We ran HSE06 on r²SCAN geometries on an In atom (bonded to 5 O; 3.55 Å from the defect) at an O vacancy with one H 3.4 Å away (charge -1; as H on metal; the missing O was bonded to 3 In and 1 Zn; the metals nearest to the vacant site are Ga at 1.6 Å, In at 1.7 Å, In at 2.4 Å, Zn at 3.0 Å and In at 3.6 Å) in amorphous In-Ga-Zn oxide (In:Ga:Zn = 2:1:1) (remark: such values missed their lab check, which had only other elements; a learned potential made the glass; metals trap two of the electrons, and in HSE06 such forms are almost never as stable as charge +1) and found that its C_Q(¹¹⁵In) is -143 MHz. We ran r2SCAN on an In atom (bonded to 5 O; 2.55 Å from the defect) at interstitial H (charge -1; as a hydroxyl; nearest metals In at 2.4 Å, In at 2.5 Å, Zn at 2.6 Å, In at 2.7 Å and In at 2.8 Å) in amorphous indium zinc oxide with an atomic In:Zn ratio of 2:1 (remark: such values missed their lab check, which had only other elements; a learned potential made the glass; it may ionize in a larger cell; metals trap two of the electrons, and in HSE06 such forms are almost never as stable as charge +1; includes a lasting rearrangement of the glass) and found that its C_Q(¹¹⁵In) is 98 MHz and its EFG asymmetry parameter η is 0.86.